Computed values

Formula; Symmetry; Theory; Calculated band gap by G0W0, before the exciton [eV]
B2 In1 O6 Y1; R-3, No. 148; G₀W₀@r²SCAN, before the exciton; 6.76
Ga1 In1 Te3; Cc, No. 9; G₀W₀@r²SCAN, before the exciton; 1.63
zinc-blende ZnS; F-43m; G₀W₀@r²SCAN, before the exciton; 3.74